Calculated properties

| Crystal | Symmetry | System | Functional | Result |
|---|---|---|---|---|
| La3Bi2Te | #71 | - | DFT (r2SCAN) | atomic volume 36.1 A^3/atom |
| Cs2TiF4Cl2 | #12 | pressure: 3 GPa | hybrid DFT (HSE06) | softest optical mode frequency at q = 0 (negative if unstable) 43.45 1/cm |
| W2IrPt | #65 | - | BLYP | DOS near E_F (about ±0.2 eV) 0.706 states/eV per atom; Fermi velocity averaged over the Fermi surface 4.253 10⁵ m/s |
| ZnAl4Sb4S | R3m | +1.12% shear strain between [0001] and [1-100] | DFT (r2SCAN) | softest optical mode frequency at q = 0 (negative if unstable) 39.09 1/cm |